DFT results

r2SCAN run on tetragonal In4YLa3 [P4/mmm, #123], neutral Y vacancy, 32 atoms/cell finished: average outward movement of the atoms coordinating the defect site = -0.392 Å, maximum displacement of a host atom from its unrelaxed position = 0.400 Å
r2SCAN run on monoclinic Mg5CaSe6 [C2/m, #12], neutral Mg vacancy (site 3 of 3), 36 atoms/cell finished: average outward movement of the atoms coordinating the defect site = 0.083 Å, maximum displacement of a host atom from its unrelaxed position = 0.118 Å
r2SCAN run on CaPt6B2 [P-31m], neutral B vacancy, 27-atom cell finished: average outward movement of the atoms coordinating the defect site = -0.047 Å, maximum displacement of a host atom from its unrelaxed position = 0.108 Å
r2SCAN run on tetragonal Rh4VMg3 [P4/mmm, #123], neutral vanadium vacancy, 32 atoms/cell finished: average outward movement of the atoms coordinating the defect site = -0.018 Å, maximum displacement of a host atom from its unrelaxed position = 0.068 Å
r2SCAN run on La3Cu8Zn [P3m1], neutral La vacancy (next to 12 Cu, 1 La and 3 Zn), 36-atom cell finished: average outward movement of the atoms coordinating the defect site = -0.254 Å, maximum displacement of a host atom from its unrelaxed position = 0.922 Å
r2SCAN run on kagome V3KSb5, neutral vanadium vacancy, 27 atoms/cell finished: average outward movement of the atoms coordinating the defect site = -0.018 Å, maximum displacement of a host atom from its unrelaxed position = 0.159 Å
r2SCAN run on antifluorite Rb2O, neutral O vacancy, 24 atoms/cell finished: average outward movement of the atoms coordinating the defect site = 0.180 Å, maximum displacement of a host atom from its unrelaxed position = 0.180 Å
r2SCAN run on tetragonal GaZrSe [P4/nmm, #129], neutral Ga-on-Zr antisite defect, 24 atoms/cell finished: average outward movement of the atoms coordinating the defect site = 0.089 Å, maximum displacement of a host atom from its unrelaxed position = 0.178 Å
r2SCAN run on tetragonal Sn4Au3AgLa2 [P-4m2, #115], neutral Sn vacancy (site 1 of 3), 30 atoms/cell finished: average outward movement of the atoms coordinating the defect site = 0.015 Å, maximum displacement of a host atom from its unrelaxed position = 0.168 Å
HSE06 run on monoclinic SrGeN2 [P21/c, #14], neutral Sr vacancy, 32 atoms/cell finished: average outward movement of the atoms coordinating the defect site = 0.130 Å, maximum displacement of a host atom from its unrelaxed position = 0.435 Å
r2SCAN run on tetragonal Sn2Ag6Sr [P4/mmm, #123], neutral Sn vacancy, 36 atoms/cell finished: average outward movement of the atoms coordinating the defect site = -0.110 Å, maximum displacement of a host atom from its unrelaxed position = 0.222 Å
r2SCAN run on orthorhombic AlB2PAs2 [Imm2, #44], neutral B-on-As antisite defect, 30 atoms/cell finished: average outward movement of the atoms coordinating the defect site = -0.278 Å, maximum displacement of a host atom from its unrelaxed position = 0.306 Å